Simulation summary

crystal & system & theory & remark & increase in infrared intensity per cell (equivalent single line of the same height) [km/mol] \\
\hline
clean Si(001)-2×1 & gain peak (mostly the antisymmetric N-H stretch of NH2 bonded to Si) in the infrared difference spectrum (after less before, reacting groups only, field normal to the surface, 20 cm-1 line width) of the step NH3(g) → NH2* + H* (at the two atoms of one dimer (bare Si and bare Si)), 2.4 nm² cell & r2SCAN+rVV10 & not checked against measurements; this method's intensities are noisy on Si and Ge, and weak ones by twofold or more; the product may have lower forms & 1.3 \\